Compound & Symmetry & Case & Theory & Result \\
\hline
K2PdBr4 & P4/mmm, tetragonal & valence-band holes & HSE06+SOC & Seebeck coefficient at 300 K (doping 1e+18 per cm³) 690 μV/K; Seebeck coefficient at 300 K (doping 1e+19 per cm³) 492 μV/K; Seebeck coefficient at 300 K (doping 1e+20 per cm³) 296 μV/K; Seebeck coefficient at 300 K (doping 1e+21 per cm³) 117 μV/K \\
Zn4B6O12Se & I-43m, cubic & valence-band holes & HSE06+SOC & Seebeck coefficient at 300 K (doping 1e+18 per cm³) 727 μV/K; Seebeck coefficient at 300 K (doping 1e+19 per cm³) 529 μV/K; Seebeck coefficient at 300 K (doping 1e+20 per cm³) 335 μV/K; Seebeck coefficient at 300 K (doping 1e+21 per cm³) 166 μV/K \\
Ba2GeTe2S2 & P21/m, monoclinic & valence-band holes & HSE06+SOC & Seebeck coefficient at 300 K (doping 1e+21 per cm³) 19 μV/K \\
Cu2MgSiSe4 & I-42m, tetragonal & valence-band holes & HSE06+SOC & Seebeck coefficient at 300 K (doping 1e+18 per cm³) 509 μV/K; Seebeck coefficient at 300 K (doping 1e+19 per cm³) 319 μV/K; Seebeck coefficient at 300 K (doping 1e+20 per cm³) 159 μV/K; Seebeck coefficient at 300 K (doping 1e+21 per cm³) 66 μV/K \\
hexagonal SrNiO3 & P63/mmc, hexagonal & valence-band holes & HSE06+SOC & Seebeck coefficient at 300 K (doping 1e+18 per cm³) 695 μV/K; Seebeck coefficient at 300 K (doping 1e+19 per cm³) 498 μV/K; Seebeck coefficient at 300 K (doping 1e+20 per cm³) 310 μV/K; Seebeck coefficient at 300 K (doping 1e+21 per cm³) 173 μV/K \\
Sr2CaPN & P4/mmm & holes & HSE06+SOC & Seebeck coefficient at 300 K (doping 1e+18 per cm³) 436 μV/K; Seebeck coefficient at 300 K (doping 1e+19 per cm³) 246 μV/K; Seebeck coefficient at 300 K (doping 1e+20 per cm³) 98 μV/K; Seebeck coefficient at 300 K (doping 1e+21 per cm³) 33 μV/K \\
KB21H18 & C2 & electrons & r²SCAN+SOC & Seebeck coefficient at 300 K (doping 1e+21 per cm³) -90 μV/K \\
TaMnFeGe & F-43m & electrons & HSE06+SOC & Seebeck coefficient at 300 K (doping 1e+18 per cm³) -440 μV/K; Seebeck coefficient at 300 K (doping 1e+19 per cm³) -247 μV/K; Seebeck coefficient at 300 K (doping 1e+20 per cm³) -89 μV/K; Seebeck coefficient at 300 K (doping 1e+21 per cm³) -17 μV/K \\
ZnS & P3m1 & holes & HSE06+SOC & Seebeck coefficient at 300 K (doping 1e+18 per cm³) 542 μV/K; Seebeck coefficient at 300 K (doping 1e+19 per cm³) 347 μV/K; Seebeck coefficient at 300 K (doping 1e+20 per cm³) 176 μV/K; Seebeck coefficient at 300 K (doping 1e+21 per cm³) 61 μV/K \\
BaHfOS2 & P4/mmm, tetragonal & valence-band holes & HSE06+SOC & Seebeck coefficient at 300 K (doping 1e+19 per cm³) 291 μV/K; Seebeck coefficient at 300 K (doping 1e+20 per cm³) 146 μV/K \\
BiTa7O19 & P-6c2, hexagonal & valence-band holes & r²SCAN+SOC & Seebeck coefficient at 300 K (doping 1e+18 per cm³) 688 μV/K; Seebeck coefficient at 300 K (doping 1e+19 per cm³) 490 μV/K; Seebeck coefficient at 300 K (doping 1e+20 per cm³) 296 μV/K; Seebeck coefficient at 300 K (doping 1e+21 per cm³) 110 μV/K \\
Sr5P3F & P63/mcm, hexagonal & conduction electrons & HSE06+SOC & Seebeck coefficient at 300 K (doping 1e+18 per cm³) -598 μV/K; Seebeck coefficient at 300 K (doping 1e+19 per cm³) -400 μV/K; Seebeck coefficient at 300 K (doping 1e+20 per cm³) -208 μV/K; Seebeck coefficient at 300 K (doping 1e+21 per cm³) -47 μV/K \\
TlInS2-III & P63/mmc, hexagonal & valence-band holes & HSE06+SOC & Seebeck coefficient at 300 K (doping 1e+21 per cm³) 22 μV/K \\
BaAgBiSe3 & P21/m, monoclinic & valence-band holes & HSE06+SOC & Seebeck coefficient at 300 K (doping 1e+21 per cm³) 22 μV/K \\
Sr5Ge2N6 & C2/c, monoclinic & valence-band holes & r²SCAN+SOC & Seebeck coefficient at 300 K (doping 1e+21 per cm³) 74 μV/K \\
Cu2GeO3 & Cc, monoclinic & valence-band holes & HSE06+SOC & Seebeck coefficient at 300 K (doping 1e+18 per cm³) 699 μV/K; Seebeck coefficient at 300 K (doping 1e+19 per cm³) 500 μV/K; Seebeck coefficient at 300 K (doping 1e+20 per cm³) 302 μV/K; Seebeck coefficient at 300 K (doping 1e+21 per cm³) 112 μV/K \\
BaMgSnSb2 & Cmc21 & holes & HSE06+SOC & Seebeck coefficient at 300 K (doping 1e+18 per cm³) -3 μV/K; Seebeck coefficient at 300 K (doping 1e+19 per cm³) -3 μV/K; Seebeck coefficient at 300 K (doping 1e+20 per cm³) -1 μV/K; Seebeck coefficient at 300 K (doping 1e+21 per cm³) 6 μV/K \\
AgSc(SO4)2 & C2/m, monoclinic & conduction electrons & HSE06+SOC & Seebeck coefficient at 300 K (doping 1e+18 per cm³) -657 μV/K; Seebeck coefficient at 300 K (doping 1e+19 per cm³) -459 μV/K; Seebeck coefficient at 300 K (doping 1e+20 per cm³) -266 μV/K; Seebeck coefficient at 300 K (doping 1e+21 per cm³) -108 μV/K \\
BaSrGe & Pnma & holes & HSE06+SOC & Seebeck coefficient at 300 K (doping 1e+21 per cm³) 38 μV/K \\
Sr2GeSe2S2 & Ama2, orthorhombic & conduction electrons & HSE06+SOC & Seebeck coefficient at 300 K (doping 1e+21 per cm³) -17 μV/K \\
8H-SiC & - & valence-band holes & HSE06+SOC & Seebeck coefficient at 300 K (doping 1e+18 per cm³) 605 μV/K; Seebeck coefficient at 300 K (doping 1e+19 per cm³) 407 μV/K; Seebeck coefficient at 300 K (doping 1e+21 per cm³) 69 μV/K \\
Ru2Ge3 & Pbcn, orthorhombic & valence-band holes & HSE06 & Seebeck coefficient at 300 K (doping 1e+20 per cm³) 39 μV/K \\
LaSb5O12 & R-3m, rhombohedral & valence-band holes & HSE06+SOC & Seebeck coefficient at 300 K (doping 1e+18 per cm³) 697 μV/K; Seebeck coefficient at 300 K (doping 1e+19 per cm³) 499 μV/K; Seebeck coefficient at 300 K (doping 1e+20 per cm³) 303 μV/K; Seebeck coefficient at 300 K (doping 1e+21 per cm³) 122 μV/K \\
Cu2HgGeSe2S2 & Fmm2, orthorhombic & valence-band holes & HSE06+SOC & Seebeck coefficient at 300 K (doping 1e+18 per cm³) 512 μV/K; Seebeck coefficient at 300 K (doping 1e+19 per cm³) 322 μV/K; Seebeck coefficient at 300 K (doping 1e+20 per cm³) 167 μV/K; Seebeck coefficient at 300 K (doping 1e+21 per cm³) 62 μV/K \\